## TiTa3 [#63]
MS1 results
density of states within about 0.2 eV of the Fermi level: 1.586 states/eV per atom

## CsNaHgF6 [#156]
r2SCAN+rVV10 results
remark: doubtful: the average over energy may be far from the value at the Fermi level itself, and can even change the other way
density of states within about 0.2 eV of the Fermi level: 0.905 states/eV per atom

## ordered V3Mo0.5W1.5 [#38]
SG4 results
density of states within about 0.2 eV of the Fermi level: 0.997 states/eV per atom

## VAgAl2 [P4/mmm]
r²SCAN results
density of states within about 0.2 eV of the Fermi level: 0.335 states/eV per atom
Drude plasma energy (mean over directions): 3.825 eV
Drude plasma energy (in the basal plane): 3.936 eV
Drude plasma energy (along c): 3.593 eV
resistivity times mean free path, ρλ (mean over directions): 18.36 10⁻¹⁶ Ω m²
resistivity times mean free path, ρλ (in the basal plane): 17.00 10⁻¹⁶ Ω m²

## SnGe7C2 [I-4m2], +2% biaxial strain in the (100) plane, other dimensions held
DFT-LDA results
remark: doubtful
density of states within about 0.2 eV of the Fermi level: 0.175 states/eV per atom

## TiW2N3 [#8]
rev-vdW-DF2 results
density of states within about 0.2 eV of the Fermi level: 0.328 states/eV per atom

## ordered In0.5Al0.5Zn [#123]
DFT-LDA results
density of states within about 0.2 eV of the Fermi level: 0.328 states/eV per atom

## WMnNiAl [F-43m]
HSE results
density of states within about 0.2 eV of the Fermi level: 0.628 states/eV per atom
mean Fermi velocity: 4.185 10⁵ m/s
shear modulus (Hill average): 55.82 GPa
Young's modulus (Hill average): 155.5 GPa
elastic constant C11: 255.8 GPa
elastic constant C12: 235.1 GPa

## ordered Ti0.5Hf0.5N [#166]
r2SCAN+SOC results
density of states within about 0.2 eV of the Fermi level: 0.392 states/eV per atom
mean Fermi velocity: 6.417 10⁵ m/s

## MoNiSi2 [#129], keeping the TiNiSi2 lattice
GGA-PBEsol results
density of states within about 0.2 eV of the Fermi level: 0.310 states/eV per atom

## Au5Ag [Cmmm]
r²SCAN results
density of states within about 0.2 eV of the Fermi level: 0.269 states/eV per atom

## ordered Nb0.5Ta0.5Al [#65]
r2SCAN+rVV10 results
density of states within about 0.2 eV of the Fermi level: 0.433 states/eV per atom

## MoAl [P4/nmm]
WC results
density of states within about 0.2 eV of the Fermi level: 0.494 states/eV per atom
mean Fermi velocity: 4.525 10⁵ m/s

## Zn2Y [Fd-3m]
r²SCAN results
density of states within about 0.2 eV of the Fermi level: 0.578 states/eV per atom
Drude plasma energy (mean over directions): 4.199 eV
resistivity times mean free path, ρλ (mean over directions): 14.55 10⁻¹⁶ Ω m²

## LaWO4 [#65]
r²SCAN results
density of states within about 0.2 eV of the Fermi level: 0.394 states/eV per atom
shear modulus (Hill average): 51.50 GPa
Young's modulus (Hill average): 140.7 GPa
Poisson's ratio (Hill average): 0.365
longitudinal speed of sound in a polycrystal: 5.724 km/s
transverse speed of sound in a polycrystal: 2.637 km/s

## Ti4Zn [I4/mmm], -1.2% biaxial strain in the (100) plane
DFT-LDA results
density of states within about 0.2 eV of the Fermi level: 1.328 states/eV per atom

## Y2PdAg [#225]
HSEsol results
density of states within about 0.2 eV of the Fermi level: 0.578 states/eV per atom
mean Fermi velocity: 6.624 10⁵ m/s

## ordered Ti0.75Zr0.25Ru [#47]
optPBE-vdW results
density of states within about 0.2 eV of the Fermi level: 0.299 states/eV per atom

## HfRh6Ga [#123]
r²SCAN results
density of states within about 0.2 eV of the Fermi level: 0.761 states/eV per atom

## Ti2Zn2C [#166]
r²SCAN results
density of states within about 0.2 eV of the Fermi level: 0.373 states/eV per atom
Drude plasma energy (mean over directions): 3.276 eV
Drude plasma energy (in the basal plane): 3.626 eV
Drude plasma energy (along c): 2.430 eV
resistivity times mean free path, ρλ (mean over directions): 18.94 10⁻¹⁶ Ω m²
resistivity times mean free path, ρλ (in the basal plane): 16.02 10⁻¹⁶ Ω m²

## FeCu4S4 [I-42m], at 4.5 GPa
rVV10+SOC results
density of states within about 0.2 eV of the Fermi level: 0.358 states/eV per atom
largest spin moment on one atom: 2.876 μB
largest orbital moment on one atom, in size: 0.016 μB

## MgNi2Al [P4/mmm]
HSE12s results
density of states within about 0.2 eV of the Fermi level: 0.396 states/eV per atom
mean Fermi velocity: 6.571 10⁵ m/s

## HfTi3N4 [I4/mmm]
BEEF-vdW results
density of states within about 0.2 eV of the Fermi level: 0.441 states/eV per atom

## WAgPtNi [#119], keeping the WRhPtNi lattice
DFT-LDA results
density of states within about 0.2 eV of the Fermi level: 0.870 states/eV per atom
mean Fermi velocity: 2.535 10⁵ m/s
largest spin moment on one atom: 0.000 μB